First-principles data

Substitutional aluminum on the gallium site (AlGa) (site 2 of 2) in Ga2GeIn2Te5 (Cm) (1 of 6 replaced) was studied in DFT (LDA), where its density of states within about 0.4 eV of the Fermi level equals 0.369 states/eV per atom.
Lu substituting for Ti (3-fold site) in TiO (P-62m) (1 in 18) was studied in HISS, where its density of states within about 0.4 eV of the Fermi level equals 0.090 states/eV per atom.
A neutral hydrogen interstitial (H(i)) in Ga3S4 (I4_1/amd) (28-site supercell) was studied in BEEF-vdW, where its density of states within about 0.4 eV of the Fermi level equals 0.230 states/eV per atom.
Within rev-vdW-DF2, Pd5SnTe2 (Fmmm) is found to have a density of states within about 0.4 eV of the Fermi level of 0.426 states/eV per atom.